DFT results

compound & symmetry & system & functional & remark & result \\
\hline
triclinic ZnV2O2F8 & #2 & conduction electrons & HSE06+SOC & The electrons are so heavy that they may hop rather than move in bands, which the calculation assumes & thermopower at 300 K for a doping level of 1e+18 cm⁻³ -822 μV/K; thermopower at 300 K for a doping level of 1e+19 cm⁻³ -624 μV/K; thermopower at 300 K for a doping level of 1e+20 cm⁻³ -426 μV/K; thermopower at 300 K for a doping level of 1e+21 cm⁻³ -229 μV/K \\
BaPtS2 & Cmcm & holes & HSE06+SOC & - & thermopower at 300 K for a doping level of 1e+18 cm⁻³ 633 μV/K; thermopower at 300 K for a doping level of 1e+19 cm⁻³ 435 μV/K; thermopower at 300 K for a doping level of 1e+20 cm⁻³ 238 μV/K; thermopower at 300 K for a doping level of 1e+21 cm⁻³ 67 μV/K \\
Y6PdBr10 & P-1 & electrons & HSE06+SOC & - & thermopower at 300 K for a doping level of 1e+18 cm⁻³ -499 μV/K; thermopower at 300 K for a doping level of 1e+19 cm⁻³ -307 μV/K; thermopower at 300 K for a doping level of 1e+20 cm⁻³ -152 μV/K; thermopower at 300 K for a doping level of 1e+21 cm⁻³ -46 μV/K \\
BaMgP2O7 & P21/c & holes & r²SCAN+SOC & The holes are so heavy that they may hop rather than move in bands, which the calculation assumes & thermopower at 300 K for a doping level of 1e+18 cm⁻³ 752 μV/K; thermopower at 300 K for a doping level of 1e+19 cm⁻³ 553 μV/K; thermopower at 300 K for a doping level of 1e+20 cm⁻³ 355 μV/K; thermopower at 300 K for a doping level of 1e+21 cm⁻³ 154 μV/K \\
monoclinic K3Sb2(NO3)2F7 & #12 & conduction electrons & r²SCAN+SOC & - & thermopower at 300 K for a doping level of 1e+18 cm⁻³ -706 μV/K; thermopower at 300 K for a doping level of 1e+19 cm⁻³ -507 μV/K; thermopower at 300 K for a doping level of 1e+20 cm⁻³ -307 μV/K; thermopower at 300 K for a doping level of 1e+21 cm⁻³ -93 μV/K \\
rhombohedral KDyS2 & #166 & conduction electrons & HSE06 & - & thermopower at 300 K for a doping level of 1e+18 cm⁻³ -531 μV/K; thermopower at 300 K for a doping level of 1e+19 cm⁻³ -334 μV/K; thermopower at 300 K for a doping level of 1e+20 cm⁻³ -152 μV/K; thermopower at 300 K for a doping level of 1e+21 cm⁻³ -42 μV/K \\
monoclinic CaYBiSe4 & #10 & conduction electrons & HSE06+SOC & - & thermopower at 300 K for a doping level of 1e+18 cm⁻³ -483 μV/K; thermopower at 300 K for a doping level of 1e+19 cm⁻³ -289 μV/K; thermopower at 300 K for a doping level of 1e+20 cm⁻³ -117 μV/K; thermopower at 300 K for a doping level of 1e+21 cm⁻³ -31 μV/K \\
ZnInGaSe4 & I-4 & holes & HSE06+SOC & - & thermopower at 300 K for a doping level of 1e+18 cm⁻³ 489 μV/K; thermopower at 300 K for a doping level of 1e+19 cm⁻³ 300 μV/K; thermopower at 300 K for a doping level of 1e+20 cm⁻³ 144 μV/K; thermopower at 300 K for a doping level of 1e+21 cm⁻³ 49 μV/K \\
orthorhombic BaSi2B2O8 & #62 & valence-band holes & r²SCAN+SOC & The holes are so heavy that they may hop rather than move in bands, which the calculation assumes & thermopower at 300 K for a doping level of 1e+18 cm⁻³ 761 μV/K; thermopower at 300 K for a doping level of 1e+19 cm⁻³ 562 μV/K; thermopower at 300 K for a doping level of 1e+20 cm⁻³ 364 μV/K; thermopower at 300 K for a doping level of 1e+21 cm⁻³ 162 μV/K \\
BaS3 & P-421m & holes & HSE06+SOC & - & thermopower at 300 K for a doping level of 1e+18 cm⁻³ 583 μV/K; thermopower at 300 K for a doping level of 1e+19 cm⁻³ 387 μV/K; thermopower at 300 K for a doping level of 1e+20 cm⁻³ 211 μV/K; thermopower at 300 K for a doping level of 1e+21 cm⁻³ 88 μV/K \\
monoclinic Ga(SO4)F & #15 & conduction electrons & HSE06+SOC & - & thermopower at 300 K for a doping level of 1e+18 cm⁻³ -406 μV/K; thermopower at 300 K for a doping level of 1e+19 cm⁻³ -215 μV/K; thermopower at 300 K for a doping level of 1e+20 cm⁻³ -69 μV/K \\
cubic Ga7AlSb8 & #216 & valence-band holes & HSE06+SOC & - & thermopower at 300 K for a doping level of 1e+18 cm⁻³ 390 μV/K; thermopower at 300 K for a doping level of 1e+19 cm⁻³ 202 μV/K; thermopower at 300 K for a doping level of 1e+20 cm⁻³ 68 μV/K \\
triclinic barium hexafluoroarsenate & #1 & valence-band holes & r²SCAN+SOC & The holes are so heavy that they may hop rather than move in bands, which the calculation assumes & thermopower at 300 K for a doping level of 1e+18 cm⁻³ 825 μV/K; thermopower at 300 K for a doping level of 1e+19 cm⁻³ 626 μV/K; thermopower at 300 K for a doping level of 1e+20 cm⁻³ 428 μV/K; thermopower at 300 K for a doping level of 1e+21 cm⁻³ 226 μV/K \\
rhombohedral zirconium monobromide & #166 & valence-band holes & r²SCAN+SOC & The undoped crystal's own electrons and holes change the coefficient by 10 μV/K or more up to 10²⁰ per cm³ at 300 K, up to 10²⁰ at 600 K and up to 10²⁰ at 900 K, and the second set's often at heavier doping and lower temperature too. Those values, of which some even have their sign reversed, hang on the gap, and on giving electrons and holes the same relaxation time. r2SCAN usually makes a gap too narrow. HSE06 gives these bands a gap of 0.14 eV & thermopower at 300 K for a doping level of 1e+18 cm⁻³ 9 μV/K; thermopower at 300 K for a doping level of 1e+19 cm⁻³ 16 μV/K; thermopower at 300 K for a doping level of 1e+20 cm⁻³ 60 μV/K; thermopower at 300 K for a doping level of 1e+21 cm⁻³ 15 μV/K \\
monoclinic Ca2W3O8 & #8 & valence-band holes & HSE06+SOC & - & thermopower at 300 K for a doping level of 1e+18 cm⁻³ 710 μV/K; thermopower at 300 K for a doping level of 1e+19 cm⁻³ 512 μV/K; thermopower at 300 K for a doping level of 1e+20 cm⁻³ 313 μV/K; thermopower at 300 K for a doping level of 1e+21 cm⁻³ 114 μV/K \\
monoclinic Ba2Mg3H10 & #12 & valence-band holes & r²SCAN+SOC & - & thermopower at 300 K for a doping level of 1e+18 cm⁻³ 663 μV/K; thermopower at 300 K for a doping level of 1e+19 cm⁻³ 465 μV/K; thermopower at 300 K for a doping level of 1e+20 cm⁻³ 269 μV/K; thermopower at 300 K for a doping level of 1e+21 cm⁻³ 92 μV/K \\
rhombohedral Sr4MgRe2O12 & #166 & valence-band holes & HSE06+SOC & - & thermopower at 300 K for a doping level of 1e+18 cm⁻³ 756 μV/K; thermopower at 300 K for a doping level of 1e+19 cm⁻³ 558 μV/K; thermopower at 300 K for a doping level of 1e+20 cm⁻³ 362 μV/K; thermopower at 300 K for a doping level of 1e+21 cm⁻³ 178 μV/K \\
Cu2CdGeTe2Se2 & C2 & holes & r²SCAN+SOC & The undoped crystal's own electrons and holes change the coefficient by 10 μV/K or more up to 10¹⁸ per cm³ at 300 K, up to 10¹⁹ at 600 K and up to 10²⁰ at 900 K, and the second set's often at heavier doping and lower temperature too. Those values, of which some even have their sign reversed, hang on the gap, and on giving electrons and holes the same relaxation time. r2SCAN usually makes a gap too narrow. HSE06 gives these bands a gap of 0.69 eV & thermopower at 300 K for a doping level of 1e+18 cm⁻³ 318 μV/K; thermopower at 300 K for a doping level of 1e+19 cm⁻³ 239 μV/K; thermopower at 300 K for a doping level of 1e+20 cm⁻³ 108 μV/K; thermopower at 300 K for a doping level of 1e+21 cm⁻³ 48 μV/K \\
monoclinic MgHgS2 & #8 & conduction electrons & r²SCAN+SOC & - & thermopower at 300 K for a doping level of 1e+18 cm⁻³ -292 μV/K; thermopower at 300 K for a doping level of 1e+19 cm⁻³ -120 μV/K; thermopower at 300 K for a doping level of 1e+20 cm⁻³ -33 μV/K \\
Ca3MoO6 & R-3 & holes & r²SCAN+SOC & The holes are so heavy that they may hop rather than move in bands, which the calculation assumes & thermopower at 300 K for a doping level of 1e+18 cm⁻³ 777 μV/K; thermopower at 300 K for a doping level of 1e+19 cm⁻³ 579 μV/K; thermopower at 300 K for a doping level of 1e+20 cm⁻³ 380 μV/K; thermopower at 300 K for a doping level of 1e+21 cm⁻³ 180 μV/K \\
Y2MgZrO6 & P21/c & holes & HSE06+SOC & - & thermopower at 300 K for a doping level of 1e+18 cm⁻³ 641 μV/K; thermopower at 300 K for a doping level of 1e+19 cm⁻³ 444 μV/K; thermopower at 300 K for a doping level of 1e+20 cm⁻³ 254 μV/K; thermopower at 300 K for a doping level of 1e+21 cm⁻³ 105 μV/K \\
alpha-potassium yttrium tungstate & - & valence-band holes & HSE06+SOC & The holes are so heavy that they may hop rather than move in bands, which the calculation assumes & thermopower at 300 K for a doping level of 1e+18 cm⁻³ 743 μV/K; thermopower at 300 K for a doping level of 1e+19 cm⁻³ 544 μV/K; thermopower at 300 K for a doping level of 1e+20 cm⁻³ 346 μV/K; thermopower at 300 K for a doping level of 1e+21 cm⁻³ 149 μV/K \\
orthorhombic AuInSnS3 & #63 & valence-band holes & HSE06+SOC & - & thermopower at 300 K for a doping level of 1e+18 cm⁻³ 464 μV/K; thermopower at 300 K for a doping level of 1e+19 cm⁻³ 271 μV/K; thermopower at 300 K for a doping level of 1e+20 cm⁻³ 105 μV/K; thermopower at 300 K for a doping level of 1e+21 cm⁻³ 24 μV/K \\
tetragonal bismuth titanate & #139 & conduction electrons & r²SCAN+SOC & - & thermopower at 300 K for a doping level of 1e+18 cm⁻³ -422 μV/K; thermopower at 300 K for a doping level of 1e+19 cm⁻³ -232 μV/K; thermopower at 300 K for a doping level of 1e+20 cm⁻³ -80 μV/K; thermopower at 300 K for a doping level of 1e+21 cm⁻³ -43 μV/K \\